amorphous SiO$_{2}$ slab bearing 4.1 OH per square nanometer of surface, band of the antisymmetric Si-O stretch of OH bonded to Si (mixed with the bend of OH bonded to Si; one mode per cell) at the reacting site after the step O-H* + SiMe3Cl → O-SiMe3* + HCl, cell area 1.5 nm²; rev-vdW-DF2 (remark: not checked against measurements; one small patch, and a learned potential made the glass; the product may have lower forms); infrared intensity I$_{⊥}$ (per cell, field perpendicular to the surface plane) 8.7 km/mol
bare Mo(110), band of the C-O stretch of O bonded to C and two Mo (the higher in wavenumber of 2 such; one mode per cell) at the reacting site after the step CoCp(CO)2 → Co(C5H5)(CO)* + CO*, 1.1 nm² cell; r2SCAN+rVV10 (remark: not checked against measurements; the product may have lower forms); infrared intensity I$_{⊥}$ (per cell, field perpendicular to the surface plane) 15 km/mol